Simulation summary

compound, functional, remark, result
film of cubic NdPt2(111) on orthorhombic MgSiN2(010), r²SCAN+rVV10 with HSE06 band edges, this method failed a lab check: a barrier's change between two metals on one substrate; 4f levels left out, n-SBH 2.74 eV; p-SBH 2.85 eV
Cmcm YGe3(010) on P4mm BaTiO3(100), r²SCAN+rVV10 with HSE06 band edges, this method failed a lab check: a barrier's change between two metals on one substrate, n-SBH 0.06 eV; p-SBH 3.22 eV
Ni(001) on Sc2Si2O7(110) (thortveitite structure), r²SCAN+rVV10 with HSE06 band edges, -, n-SBH 1.93 eV
ZrGa2 on N-terminated diamond(110), r²SCAN with HSE06 band edges, this method failed its lab check, n-SBH 2.90 eV; p-SBH 2.40 eV
film of tetragonal TiAl3(101) on cubic Mg2Sn(110), r²SCAN+rVV10 with HSE06 band edges, this method failed a lab check: a barrier's change between two metals on one substrate, n-SBH 0.10 eV; p-SBH -0.06 eV
P63/mmc WB2(0001) on P-6m2 GaSe(0001), r²SCAN+rVV10 with HSE06 band edges, this method failed a lab check: a barrier's change between two metals on one substrate, n-SBH 0.97 eV; p-SBH 0.81 eV
La0.7Zr0.3O1.65 in contact with Si3Ge, r²SCAN with hybrid band edges, a learned potential made the glass; this method failed its lab check, ΔEc (La0.7Zr0.3O1.65 relative to Si3Ge) 2.028 eV; ΔEv (Si3Ge relative to La0.7Zr0.3O1.65) 2.525 eV
interface between K(110) and TeO2(100) (paratellurite type), r²SCAN+rVV10 with HSE06 band edges, the interface didn't stay intact, n-SBH 1.15 eV
Cd2SeTe(110)–Tb interface, r²SCAN with HSE06 band edges, this method failed a lab check: a barrier's change between two contacts on one III–V crystal; this method failed a lab check: a barrier's change between two nitrides or other such compounds on Si or Ge; 4f levels left out, n-SBH -0.42 eV; p-SBH 1.51 eV
ZrCu5 on In2AsP(001), r²SCAN with HSE06 band edges, this method failed its lab check, n-SBH -0.14 eV; p-SBH 0.89 eV
SiGe(001)–YIr interface, r²SCAN with HSE06 band edges, this method failed its lab check, n-SBH 0.30 eV; p-SBH 0.73 eV
Im-3m Mo(110) on P-31m CaSb2O6(11-20), r²SCAN+rVV10 with HSE06 band edges, this method failed a lab check: a barrier's change between two metals on one substrate, n-SBH 0.43 eV; p-SBH 4.37 eV